First-principles data

Fe2NiPt (P4/mmm) was studied in GGA-PBEsol, where its ΔH_mix relative to FePt (P4/mmm) and FeNi (P4/mmm) equals -18.34 meV atom⁻¹.